Calculated properties

Cs2TiPCl (space group P-6m2), (11-20) surface, 6.4 Å film
functional: DFT-r2SCAN
electron affinity: 2.44 eV

LuFeAlO4 (space group Cm)
functional: DFT-PBE
lattice constant a: 5.797 Å
lattice constant b: 3.346 Å
lattice constant c: 8.707 Å
density: 6.490 g/cm³
mean distance to the nearest neighbour: 1.955 Å
mean distance from Al to its 5 nearest neighbours: 1.902 Å